r2SCAN+rVV10 predicts that V2O5 (001) (P21/m) on top of Bi2Te2S (0001) (R-3m) has an ideal work of separation of 0.263 J/m^2, a minimum atom–atom distance between film and substrate of 3.01 angstrom and a dipole potential step across the interface of 1.94 eV.